rev-vdW-DF2 run on dissociation of adsorbed ZnF2 into adsorbed ZnF and F on W(110) (remark: this method missed its lab check; no saddle, as the path falls straight to the products) finished: maximum energy along the proposed reaction path, relative to the gas-phase reactant = -2.67 eV
ωB97X-D3(BJ) run on gaseous ScCl3(OH2), name: aquatrichloroscandium finished: largest Cl–Sc–O bond angle = 108 deg
PBEsol on rescaled r2SCAN geometries run on GaAs (F-43m), brittle cleavage on a (110) plane containing an interstitial hydrogen layer, Ga and As outermost on both fracture surfaces, cleaved across a 2.00 Å interplanar gap, 8.8 H atoms/nm² in the plane (2 per primitive planar cell), neutral supercell (remark: not checked against measurements; the guests' form in the crystal is probably only metastable) finished: change in rigid work of separation per H atom relative to the pure crystal = -0.13 eV, ideal cleavage strength (rigid separation, estimated at the opening where the r2SCAN stress peaks) = 15.1 GPa, relative change in cohesive strength vs. the pure crystal (estimated at the r2SCAN peak-stress separation) = -5.0 %
r2SCAN+rVV10 run on single Ir atom adsorbed on Cu(111) finished: shortest adatom–Cu bond length at the global-minimum site = 2.33 Å, vertical distance above the outermost atom of the clean surface, at the minimum-energy site = 1.74 Å, Bader partial charge at the energetically preferred site = -0.43 e, adatom local spin magnetic moment, magnitude, by Hirshfeld analysis at the energetically most favourable site = 0.95 μB
DD-RSH-CAM run on CuAu-I GaAlAs2, germanium substituting for arsenic, alloy with ordered site occupancies finished: Ge–Al nearest-neighbour bond length for charge 0 = 2.43 Å, germanium displacement from the lattice site in the 0 charge state = 0.07 Å
r2SCAN on r2SCAN+rVV10 geometries run on bare (-111) surface of monoclinic HfO2, surface O atom (bonded to O and 3 Hf; 2.2 Å below the adsorbate-free surface's top heavy atom) beside reacted F2 (split into 2 × F (on Hf)), surface coverage 0.76 nm⁻² (remark: other products may be lower; less sure, as electrons probably drifted into a level that the hole pulls down) finished: Bader charge on O in the core-hole state, including the charge of the hole = -0.46 e
DD-r2SCAN run on bixbyite Sc2O3, fluorine substituting for oxygen, energetically preferred configuration in each charge state (remark: the supercell may bias an open shell's anisotropy; not checked against measurements) finished: biaxial strain coefficient of the defect formation energy ((001) plane, tensile positive), lowest value over all orientations, charge state 0 = -57 meV/%, biaxial strain coefficient of the defect formation energy ((001) plane, tensile positive), highest value over all orientations, charge state 0 = -43 meV/%, lowest slope of formation energy vs. tensile strain among defect orientations, uniaxial stress along [110], charge 0 = -25 meV/%, dE_f/dε for uniaxial stress ∥ [110] (ε > 0 in tension, q = 0, max. over orientations) = -8 meV/%
LAK on r2SCAN geometries run on amorphous Ga-Zn oxide (Ga:Zn = 1:2), Zn atom (bonded to 4 O; to 5 O without the defect; 2.30 Å from the defect) at an O vacancy holding two H (charge +2; as one H on metal and a hydroxyl; the missing O was bonded to 2 Ga and 1 Zn; nearest metals Ga at 1.8 Å, Ga at 1.9 Å, Zn at 2.3 Å, Zn at 2.7 Å and Zn at 3.6 Å) (remark: such values missed their lab check; a learned potential made the glass) finished: C_Q (e²qQ/h) of ⁶⁷Zn = 48.4 MHz
r2SCAN+rVV10//rev-vdW-DF2 run on loss of one H atom from adsorbed CH3CHCH2 to the Ir(211) surface, leaving CH2CHCH2* and H*, at an oxygen precoverage of 3.7 atoms per nm², cell cross-section 1.09 nm^2 (remark: not checked against measurements) finished: energy change of the surface reaction, each species adsorbed on its own = -0.43 eV
B3LYP-D4/C-PCM with no outer waters run on aqueous [CuF3]²⁻, distorted T-shaped, singlet finished: d_min(Cu–F) = 1.900 Å, greatest distance from Cu to a bonded F atom = 2.299 Å
r2SCAN-D4//PBE0-D3(BJ) run on gas-phase reaction GaHBr2 → GaBr2 + H (remark: not checked against measurements) finished: DH_298 (bond dissociation enthalpy) = 303.8 kJ/mol
r2SCAN-D4//ωB97X-D3(BJ) run on gaseous Zn(OEt)2, name: diethoxozinc (remark: not checked against measurements) finished: vertical IE = 8.71 eV, first adiabatic ionization energy = 8.52 eV, adiabatic electron affinity (EA_a) = 0.51 eV, vertical photodetachment energy of the anion = 1.85 eV
r2SCAN on r2SCAN+rVV10 geometries run on clean C54-TiSi2(001) slab, C atom (in CH3; bonded to 3 H, and to Si of the surface) of reacted InMe3 (split into C2H6In (on Si and Ti) and CH3 (on Si)), surface coverage 0.64 nm⁻² (remark: the thin slab distorts; the surface is metastable, as it has a lower form; other products may be lower) finished: ground-state q_Bader(C) = -0.65 e, Bader charge on C in the core-hole state, including the charge of the hole = -1.35 e, core-hole-induced increase in the adsorbate's Bader electron count (overestimates CT) = 0.47
PBE0-D3(BJ) run on gas-phase reaction Ir(EtCp)(chd) → Ir(chd) + EtCp, chd: 1,3-cyclohexadiene (remark: not checked against measurements) finished: enthalpy change for the reaction at 298 K = 517.6 kJ/mol, ΔS_reaction (T = 298 K, P = 1 bar) = 221 J/(mol K)
ωB97M-V//r2SCAN+rVV10 with a CCSD(T) cluster correction run on α-cristobalite SiO2(101) with 4.9 single silanols per nm², reaction O-Si(SiCl3)Cl2* + H → O-Si(SiCl3)Cl* + HCl (ligand's removal by a hydrogen atom; following O-H* + Si2Cl6 → O-Si(SiCl3)Cl2* + HCl; the grafted Si is bonded to one O of the surface; SiCl3 = trichlorosilyl), 1.63 nm² cell (remark: not checked against measurements) finished: E_ads before reaction (negative = bound) = 0.01 eV, energy change on going from the separated reactants to the separated products = 0.28 eV, pre-desorption reaction energy, from separated reactants to adsorbed products = -0.04 eV, desorption energy of the gas-phase product = 0.32 eV
r2SCAN+rVV10 run on pristine Ru(0001), reaction Ru(cymene)(chd) → C16H21Ru* + H* (by C-H scission; Ru(cymene)(chd) = (1,3-cyclohexadiene)(p-cymene)ruthenium) at a full inhibitor layer of bis(dimethylamino)dimethylsilane (bound by SiMe2(NMe2)2 → SiC6H17N2* + ½ H2; 1.9 per nm²), simulation cell cross-section 1.57 nm² (remark: not checked against measurements; an unconfirmed saddle; the inhibitors move aside, over an unknown barrier) finished: TS energy relative to separated reactants = 1.32 eV, barrier height measured from the adsorbed state = 2.09 eV, change in transition-state energy on inhibition, inhibited minus uninhibited, most favourable site on each surface = 3.68 eV